We ran transition-state theory on optB88-vdW//r²SCAN+rVV10 on MoOCl4 adsorbed on a full inhibitor layer of acetylacetone (enol) (bound by Hacac → C5H7O2* + ½ H2; 3.4 per nm²) on TiN(100) (clean surface) (simulation cell cross-section 1.78 nm²) (remark: not checked against measurements; each molecule is taken to wait as the bound ion; its electronic state is in doubt; the adsorbed precursor is ionized, so this holds only at about one per cell; with estimated vibrations) and found that its Arrhenius activation energy of molecular desorption (400 °C) is 2.34 eV, its log10 of the rate constant of molecular desorption in s⁻¹ (250 °C) is -6.0, its log10 of the rate constant of molecular desorption in s⁻¹ (400 °C) is -0.9 and its log10 of the rate constant of molecular desorption in s⁻¹ (550 °C) is 2.3.